* In3NiCa2 (space group Pmm2): r²SCAN n(Ni 3d) per atom summed over filled states 9.0, occupied Ni 3d band center relative to the Fermi level -1.14 eV, n(In 5s) per atom summed over filled states 1.3, occupied In 5s band center relative to the Fermi level -5.61 eV, n(In 5p) per atom summed over filled states 2.6, occupied In 5p band center relative to the Fermi level -2.18 eV
* CuBa2O2F2 (space group I4/mmm): r²SCAN+U n(Ba 5p) per atom summed over filled states 5.9, occupied Ba 5p band centre relative to the VBM -10.68 eV, n(Cu 3d) per atom summed over filled states 9.3, occupied Cu 3d band centre relative to the VBM -3.88 eV, n(O 2p) per atom summed over filled states 5.3, occupied O 2p band centre relative to the VBM -1.70 eV
* VIn2TlCl6 (space group P21/c): r²SCAN+U+rVV10 n(V 3d) per atom summed over filled states 3.4, occupied V 3d band centre relative to the VBM -2.33 eV, n(Cl 3p) per atom summed over filled states 5.4, occupied Cl 3p band centre relative to the VBM -3.14 eV
* Ta3SiTe6 (space group Pnma): r²SCAN+rVV10 n(Ta 5d) per atom summed over filled states 4.1, occupied Ta 5d band center relative to the Fermi level -2.44 eV, n(Si 3p) per atom summed over filled states 2.7, n(Te 5s) per atom summed over filled states 1.8, occupied Te 5s band center relative to the Fermi level -11.30 eV, n(Te 5p) per atom summed over filled states 4.2